We ran r2SCAN on a CoTiSi(010) slab in No. 11 (3.6 Å film) (remark: doubtful: it includes the strain energy of another functional's geometry) and found that its surface energy σ is 2.48 J m⁻². When a NbLuSr₂O₆ double perovskite(010) slab (11.6 Å film) is calculated with vdW-DF-cx (remark: doubtful: it includes the strain energy of another functional's geometry), the surface energy σ is 1.45 J m⁻². When a NiRu₂Mo₃(11-20) slab in No. 187 (8.2 Å film) is calculated with vdW-DF3-opt1 (remark: doubtful: it includes the strain energy of another functional's geometry), the surface energy σ is 2.91 J m⁻². When an AlCoLa₂O₆(11-20) slab in No. 148 (5.4 Å film) is calculated with r2SCAN+rVV10, the surface energy σ is 1.64 J m⁻². When a Ni₅Ru(010) slab in No. 59 (3.7 Å film) is calculated with r2SCAN, the surface energy σ is 2.36 J m⁻². When the (100) surface of HfZrMo in I4mm (8.4 Å film) is calculated with PBEsol, the surface energy σ is 2.15 J m⁻². We ran PBEsol on a ramsdellite TiO₂(100) slab (14.1 Å film) and found that its surface energy σ is 0.57 J m⁻². Experimentally, TiO2 (rutile, P42/mnm) has a mean surface energy of 2.2 J/m² (anhydrous surface). We ran PET-OMAD-S (machine-learned potential) on an AgPd₈(110) slab in No. 139 (11.7 Å film) and found that its surface energy σ is 1.77 J m⁻². When a PdS(11-20) slab in No. 194 (5.4 Å film) is calculated with r2SCAN (remark: doubtful: it includes the strain energy of another functional's geometry), the surface energy σ is 0.55 J m⁻². We ran r2SCAN+SOC on a Mo₄V(001) slab in No. 12 (8.0 Å film) and found that its surface energy σ is 3.39 J m⁻². When a Rh₂HfY₂(100) slab in No. 127 (6.9 Å film) is calculated with vdW-DF-cx (remark: doubtful: it includes the strain energy of another functional's geometry), the surface energy σ is 2.15 J m⁻². We ran HSE06 on an In₆AsSb₅(010) slab in No. 38 (8.9 Å film) (remark: doubtful: it includes the strain energy of another functional's geometry) and found that its surface energy σ is 0.40 J m⁻².